formula & symmetry & case & theory & remark & result \\
\hline
ZrTi3O8 & Cm & +1.5% shear strain between [001] and [010] & PBE & doubtful: the cells may differ in a second way, such as a distortion that only some of them made, so their differences needn't come from the stated change & average nearest-neighbor distance 1.931 Å; minimum distance from Zr to its nearest neighbors 2.018 Å; maximum first-shell bond length around zirconium 2.193 Å \\
Sn2SSe & R-3m & on the lattice of Cd2SSe & PBE & - & average nearest-neighbor distance 2.790 Å; mean distance between the tin site and the 6 closest atoms 2.812 Å \\
WVCN & Pm & on the lattice of WNbCN & r2SCAN & - & average nearest-neighbor distance 2.034 Å; average distance from the V site to its first coordination shell 2.156 Å \\
TiPdSi2 & Pmn21 & +1% uniaxial strain along [001], other dimensions held & PBEsol & - & average nearest-neighbor distance 2.531 Å; minimum distance from Si to its nearest neighbors 2.510 Å; maximum first-shell bond length around silicon 3.238 Å \\
BiSbTe3 & - & 2D sheet, +1.5% biaxial strain in its plane & PBEsol & - & average nearest-neighbor distance 3.036 Å; thickness t measured between outermost atomic centres 7.347 Å; minimum distance from Bi to its nearest neighbors 3.057 Å; maximum first-shell bond length around bismuth 3.217 Å \\
HfZr7N8 & C2/m & -2.25% biaxial strain in the (001) plane, other dimensions held & PBEsol & - & average nearest-neighbor distance 2.225 Å; minimum distance from Zr to its nearest neighbors 2.237 Å; maximum first-shell bond length around zirconium 2.263 Å \\
HfTiO4 & I41md & +2.25% biaxial strain in the (001) plane, other dimensions held & PBEsol & - & average nearest-neighbor distance 1.984 Å; maximum first-shell bond length around titanium 2.093 Å \\
Na3AsSe4 & P-421c & +2.25% biaxial strain in the (001) plane, other dimensions held & PBEsol & - & average nearest-neighbor distance 2.599 Å; minimum distance from Na to its nearest neighbors 3.006 Å; maximum first-shell bond length around sodium 3.807 Å \\
SnSi5C4Ge2 & Cm & +2.25% biaxial strain in the (010) plane, other dimensions held & r2SCAN & - & average nearest-neighbor distance 2.052 Å; minimum distance from Si to its nearest neighbors 1.884 Å; maximum first-shell bond length around silicon 2.306 Å \\
NbNBr & Pmn21 & on the lattice of NbNCl & r2SCAN+D3(BJ) & - & average nearest-neighbor distance 2.117 Å; mean distance between the bromine site and the 2 closest atoms 2.612 Å \\
CrCl3 & R-3 & on the lattice of CrBr3 & rVV10 & - & average nearest-neighbor distance 2.415 Å; mean distance between the chlorine site and the 2 closest atoms 2.415 Å \\
C11b MoSi2 & - & +2.4% uniaxial strain along [001], other dimensions held & PBE & - & average nearest-neighbor distance 2.632 Å; minimum distance from Mo to its nearest neighbors 2.632 Å; maximum first-shell bond length around molybdenum 2.707 Å \\
SrAgSF & P4/nmm & -3.6% uniaxial strain along [001], other dimensions held & PBEsol & - & average nearest-neighbor distance 2.531 Å; minimum distance from F to its nearest neighbors 2.443 Å; maximum first-shell bond length around fluorine 2.443 Å \\
Pt3PdGe2Si2 & Pm & +1.5% biaxial strain in the (010) plane, other dimensions held & r2SCAN & - & average nearest-neighbor distance 2.457 Å; minimum distance from Pt to its nearest neighbors 2.400 Å; maximum first-shell bond length around platinum 3.177 Å \\
WPt & Cmmm & on the lattice of WAg & PBE & - & average nearest-neighbor distance 2.704 Å; mean distance between the platinum site and the 14 closest atoms 2.993 Å \\
Mn2PtNi5 & P4/mmm & -3% uniaxial strain along [100], other dimensions held & PBEsol & - & average nearest-neighbor distance 2.453 Å; minimum distance from Pt to its nearest neighbors 2.502 Å; maximum first-shell bond length around platinum 2.575 Å \\